Computed values

| crystal | symmetry | functional | ΔHf [eV atom⁻¹] |
|---|---|---|---|
| PtSiS | R3 | r2SCAN | -0.82 |
| LiZnI6Br | P1 | r2SCAN | -0.56 |
| Sr3Sc2O5Te | P4/mmm | r2SCAN+rVV10 | -3.27 |
| MgZnGe | P4/nmm | r2SCAN | -0.12 |
| NaFe2Al6Si3 | P6/mmm | PBE | -0.26 |
| LiIn2SbO6 | R3 | r2SCAN | -1.81 |
| CsCuS4 | C2/c | r2SCAN | -0.53 |
| Li2ThSb2 | P-3m1 | r2SCAN+rVV10 | -0.90 |
| Na3H(OH)2 | C2 | r2SCAN | -1.14 |
| MgBeAl2Te5 | Cm | r2SCAN | -0.61 |
| Th2RhAu | P-6m2 | r2SCAN | -0.70 |
| Zn2PoO3Cl2 | Pnma | r2SCAN+rVV10 | -1.33 |
| Nb2CN | I41/amd | r2SCAN | -0.90 |
| ZnAsP | P21 | HSE06 | -0.22 |
| Sr2Cd | I4/mmm | r2SCAN | -0.24 |
| Ca6Ni2As | P-3m1 | r2SCAN | -0.34 |
| MoP | P63/mmc | PBEsol | -0.71 |
| Sr4Re7O28Cl | P1 | r2SCAN | -2.19 |
| TlMo2S4 | P-3m1 | r2SCAN | -0.80 |
| SrGe2Se3 | Cm | r2SCAN+rVV10 | -0.84 |
| NaBaSb | P63/mmc | PBE | -0.83 |
| PbAsTe | P-3m1 | vdW-DF3-opt2 | -0.08 |
| ScPdSn | F-43m | PBEsol | -0.84 |
| PtGeSe | Pca21 | r2SCAN | -0.62 |